Simulation summary

MACE-MPA-0 (machine-learned potential) gives the (110) surface of CdTe2Zn in I-42d (8.9 Å thick) a surface energy per unit area of 0.18 J m⁻².
MACE-MPA-0+D3(BJ) (machine-learned potential) gives the (11-20) surface of CdHgSeTe in R3m (6.8 Å thick) a surface energy per unit area of 0.32 J m⁻².
PBE predicts that the (101) surface of tetragonal WSi2 in I4/mmm (9.0 Å film) has a surface energy per unit area of 2.13 J m⁻².
RPBE gives the (11-20) surface of HfGa in P-6m2 (6.2 Å film) (remark: doubtful: it includes the strain energy of another functional's geometry) a surface energy per unit area of 1.24 J m⁻².
PET-OMAD-S (machine-learned potential) gives the (100) surface of HfZrO4 (HZO) in I-4m2 (4.0 Å thick) a surface energy per unit area of 0.92 J m⁻².
PBE gives the (110) surface of B2 RuTi (6.5 Å thick) a surface energy per unit area of 2.59 J m⁻².
MEAM (force field) gives the (110) surface of Pd in Fm-3m (7.0 Å film) a surface energy per unit area of 1.73 J m⁻². As measured, Pd (fcc, Fm-3m) has a mean surface energy of 2.1 J/m².
PBE gives the (11-20) surface of CdPbTe2 in R-3m (11.2 Å thick) a surface energy per unit area of 0.29 J m⁻².
PBEsol predicts that the (110) surface of TiSiO4 in Imm2 (9.7 Å film) has a surface energy per unit area of 1.29 J m⁻².
RPBE gives the (110) surface of ZrTiS2 in P4mm (9.8 Å film) (remark: doubtful: it includes the strain energy of another functional's geometry) a surface energy per unit area of 0.16 J m⁻².
r²SCAN gives the (11-20) surface of CCdSeZr in P3m1 (6.0 Å thick) (remark: doubtful: it includes the strain energy of another functional's geometry) a surface energy per unit area of 0.50 J m⁻².
BLYP gives the (11-20) surface of C2CrTi in R-3m (8.8 Å thick) (remark: doubtful: it includes the strain energy of another functional's geometry) a surface energy per unit area of 2.12 J m⁻².
PBEsol predicts that the (0001) surface of AgS3Ti3 in P6_3/mmc (4.5 Å thick) (remark: doubtful: it includes the strain energy of another functional's geometry) has a surface energy per unit area of 0.85 J m⁻².
PBEsol predicts that the (010) surface of Pt2GeSi in Pmc21 (18.0 Å film) has a surface energy per unit area of 1.94 J m⁻².
PET-MAD-S 1.6 (machine-learned potential) gives the (11-20) surface of As2BeSn in R3m (7.9 Å thick) a surface energy per unit area of 0.73 J m⁻².
MEAM (force field) predicts that the (110) surface of B2 MnNi (12.2 Å thick) has a surface energy per unit area of 1.04 J m⁻².
PBEsol predicts that the (100) surface of Ge2HfSi2Ti in C2 (8.8 Å thick) (remark: doubtful: it includes the strain energy of another functional's geometry) has a surface energy per unit area of 1.74 J m⁻².
MACE-MPA-0 (machine-learned potential) predicts that the (010) surface of AgAu2 in Immm (8.2 Å film) has a surface energy per unit area of 0.84 J m⁻².
r²SCAN gives the (11-20) surface of δ-tungsten mononitride (7.1 Å thick) a surface energy per unit area of 1.96 J m⁻².
PBE predicts that the (100) surface of Ag2O2Pd in Immm (10.7 Å thick) has a surface energy per unit area of 1.08 J m⁻².
PBEsol predicts that the (001) surface of Al3Zn2 in Immm (14.1 Å thick) has a surface energy per unit area of 1.04 J m⁻².
LDA predicts that the (11-20) surface of α-NiS in P63/mmc (5.1 Å film) has a surface energy per unit area of 0.86 J m⁻².
PBE predicts that the (11-20) surface of PbSeSn2Te2 in P3m1 (8.8 Å thick) (remark: doubtful: it includes the strain energy of another functional's geometry) has a surface energy per unit area of 0.28 J m⁻².
PET-OMat-S+D3(BJ) (machine-learned potential) gives the (11-20) surface of wurtzite ZnTe in P63mc (6.4 Å film) a surface energy per unit area of 0.42 J m⁻². In the lab, ZnTe (F-43m) shows a surface energy of 0.56 J/m² ((110) face, fracture energy, fracture experiments).
LDA gives the (11-20) surface of BInP2 in R3m (3.6 Å thick) a surface energy per unit area of 0.35 J m⁻².
r²SCAN gives the (010) surface of monoclinic hafnium oxide (10.4 Å thick) a surface energy per unit area of 2.82 J m⁻².
PBEsol gives the (100) surface of lautite (AsCuS) (5.7 Å thick) (remark: doubtful: it includes the strain energy of another functional's geometry) a surface energy per unit area of 0.55 J m⁻².
PET-MAD-S 1.6 (machine-learned potential) predicts that the (11-20) surface of C2ScTa in R-3m (4.8 Å thick) has a surface energy per unit area of 3.55 J m⁻².
LDA (VWN) predicts that the (111) surface of L12 Fe3Pt (6.4 Å thick) (remark: doubtful: it includes the strain energy of another functional's geometry) has a surface energy per unit area of 2.53 J m⁻².
PBEsol gives the (110) surface of F6GeNaTl in F-43m (8.8 Å thick) a surface energy per unit area of 0.23 J m⁻².
EAM (force field) gives the (110) surface of B2 AuMg in Pm-3m (4.6 Å thick) a surface energy per unit area of 0.41 J m⁻².
SevenNet-l3i5 (machine-learned potential) gives the (100) surface of S2Se5Sn7 in C2/m (8.4 Å thick) a surface energy per unit area of 0.22 J m⁻².